Computed values

Al4 Co5 Ti3 [Pmm2, no. 25] ((010) biaxial strain, ε = +3%) was studied in PBEsol, where its distance from aluminum to the furthest atom in its first coordination sphere equals 3.456 angstrom and its lattice strain perpendicular to the (010) planes equals -2.363 %.
Within r2SCAN, Al1 Cu2 Ga5 La2 [Amm2, no. 38] (uniaxial strain ∥ [001]: +2.4%) is found to have a distance from aluminum to the furthest atom in its first coordination sphere of 2.670 angstrom and a ⟨ε<sub>⊥</sub>⟩ of -0.841 %.
Within r2SCAN, Al3 Cu1 Ni1 Pt1 [Pmm2, no. 25] (under an applied pressure of 2.5 GPa) is found to have a distance from aluminum to the furthest atom in its first coordination sphere of 2.954 angstrom and a volumetric change of -1.918 %.
Mg12Ag2AlGa [Cmmm] (+1% biaxial strain in the (001) plane) was studied in PBEsol, where its distance from aluminum to the furthest atom in its first coordination sphere equals 3.243 angstrom and its lattice strain perpendicular to the (001) planes equals -1.555 %.
Within HSE06, Al4 Ba1 O7 [C2/c, no. 15] (uniaxial strain ∥ [001]: +1.2%) is found to have a distance from aluminum to the furthest atom in its first coordination sphere of 1.815 angstrom and a ⟨ε<sub>⊥</sub>⟩ of -0.285 %.
ordered Ga<sub>0.875</sub>Al<sub>0.125</sub>N [Cm, no. 8] (under an applied pressure of 2 GPa) was studied in r2SCAN, where its distance from aluminum to the furthest atom in its first coordination sphere equals 1.901 angstrom and its volumetric change equals -0.983 %.
Ag3 Al4 Ir6 Rh3 [Cm, no. 8] (under an applied pressure of 2 GPa) was studied in r2SCAN, where its distance from aluminum to the furthest atom in its first coordination sphere equals 3.141 angstrom and its volumetric change equals -0.912 %.
Al7 Co2 Cu2 Ni3 [Amm2, no. 38] ((010) biaxial strain, ε = -3%) was studied in r2SCAN, where its distance from aluminum to the furthest atom in its first coordination sphere equals 2.929 angstrom and its lattice strain perpendicular to the (010) planes equals 1.681 %.
Al1 As2 In2 P1 [Pm, no. 6] (uniaxial strain ∥ [001]: +2%) was studied in r2SCAN, where its distance from aluminum to the furthest atom in its first coordination sphere equals 2.557 angstrom and its ⟨ε<sub>⊥</sub>⟩ equals -0.422 %.
Within r2SCAN, Al1 Fe2 Ga1 H12 K2 [C2, no. 5] ((001) biaxial strain, ε = +3%) is found to have a distance from aluminum to the furthest atom in its first coordination sphere of 1.812 angstrom and a lattice strain perpendicular to the (001) planes of -2.061 %.
Within r2SCAN, Al6 Nb1 Ti1 [Cmme, no. 67] (under an applied pressure of 2 GPa) is found to have a distance from aluminum to the furthest atom in its first coordination sphere of 2.868 angstrom and a volumetric change of -1.526 %.
Within HSE06, Al2 Mg3 P4 [C2/c, no. 15] (under an applied pressure of 6 GPa) is found to have a distance from aluminum to the furthest atom in its first coordination sphere of 2.352 angstrom and a volumetric change of -8.844 %.
Within PBEsol, Al1 Co2 Cu2 Ir1 [Imm2, no. 44] is found to have a distance from aluminum to the furthest atom in its first coordination sphere of 2.714 angstrom.
Within r2SCAN, kyanite (Al<sub>2</sub>SiO<sub>5</sub>) [P-1, no. 2] ((100) biaxial strain, ε = -3.6%) is found to have a distance from aluminum to the furthest atom in its first coordination sphere of 1.975 angstrom and a lattice strain perpendicular to the (100) planes of 2.022 %.
Within r2SCAN, Al2 Cu1 Ni1 [Imm2, no. 44] is found to have a distance from aluminum to the furthest atom in its first coordination sphere of 2.746 angstrom.
Within r2SCAN, ordered In<sub>0.6</sub>Al<sub>0.4</sub>P [C2/m, no. 12] ((001) biaxial strain, ε = +1.2%) is found to have a distance from aluminum to the furthest atom in its first coordination sphere of 2.623 angstrom and a lattice strain perpendicular to the (001) planes of -0.845 %.
Al2 Ba3 Ga1 Ir3 Sr3 [Cm, no. 8] (uniaxial strain ∥ [010]: -0.8%) was studied in r2SCAN, where its distance from aluminum to the furthest atom in its first coordination sphere equals 2.487 angstrom and its ⟨ε<sub>⊥</sub>⟩ equals 0.249 %.
Within r2SCAN+rVV10, Al1 B1 N1 P1 [C2/m, no. 12] (under an applied pressure of 10 GPa) is found to have a distance from aluminum to the furthest atom in its first coordination sphere of 2.049 angstrom and a volumetric change of -7.543 %.
Within r2SCAN, Al1 In2 Sb3 [Imm2, no. 44] (uniaxial strain ∥ [100]: +1%) is found to have a distance from aluminum to the furthest atom in its first coordination sphere of 3.715 angstrom and a ⟨ε<sub>⊥</sub>⟩ of 0.030 %.
Ag5 Al4 [Immm, no. 71] ((010) biaxial strain, ε = -2.4%) was studied in r2SCAN, where its distance from aluminum to the furthest atom in its first coordination sphere equals 3.079 angstrom and its lattice strain perpendicular to the (010) planes equals 4.668 %.
Within r2SCAN, Al5 Ni1 Ru4 [C2/m, no. 12] (uniaxial strain ∥ [010]: -3%) is found to have a distance from aluminum to the furthest atom in its first coordination sphere of 3.041 angstrom and a ⟨ε<sub>⊥</sub>⟩ of 0.827 %.
aluminum niobate [P2<sub>1</sub>2<sub>1</sub>2, no. 18] ((100) biaxial strain, ε = -0.5%) was studied in PBEsol, where its distance from aluminum to the furthest atom in its first coordination sphere equals 1.989 angstrom and its lattice strain perpendicular to the (100) planes equals 0.533 %.
Al1 Ba3 Ge1 Sn2 [Imm2, no. 44] was studied in r2SCAN, where its distance from aluminum to the furthest atom in its first coordination sphere equals 2.732 angstrom.
Ag6 Al6 Mo1 Ti2 W1 [Fmmm, no. 69] (uniaxial strain ∥ [010]: +2.4%) was studied in PBEsol, where its distance from aluminum to the furthest atom in its first coordination sphere equals 2.924 angstrom and its ⟨ε<sub>⊥</sub>⟩ equals -0.826 %.